formula & space group & system & functional & result \\
\hline
ordered Ba0.5Sr0.5ZrO3 & P4/mmm & ε_biax = +2.4% in the (001) plane & PET-OMAD-S (machine-learned potential) & energy relative to the unstrained structure 16.86 meV atom⁻¹; average in-plane stress (tensile positive) 7.454 GPa \\
ordered Sn0.5Si0.5O2 & Cmmm & ε_biax = -1.6% in the (100) plane & CHGNet 0.3.0+D3(BJ) (machine-learned potential) & energy relative to the unstrained structure 7.222 meV atom⁻¹; average in-plane stress (tensile positive) -7.431 GPa \\
Nb2WMo2 & I4/mmm & uniaxial ε_[100] = -4.5%, ε_⊥ = 0 & PET-OMat-S (machine-learned potential) & energy relative to the unstrained structure 45.04 meV atom⁻¹; applied uniaxial stress (σ > 0 for tension) -20.18 GPa \\
silver diphosphide (AgP2) & P2_1/c & strained +4.5% in shear between [001] and [010] & GGA-PBE & energy relative to the unstrained structure 5.803 meV atom⁻¹; σ_shear 2.118 GPa \\